Computed values

Task: estimate the DFT (PBE) result for tetragonal intermetallic Li2PbIn [I4/mmm].
Answer: calculated density 6.544 g cm⁻³, mean nearest-neighbor separation 3.001 Å, a-axis length 9.955 Å and unit-cell edge length c 6.881 Å